Task: estimate the DFT-HSE06 result for BiBrSbSe (space group R-3m).
Answer: calculated direct band gap 0.53 eV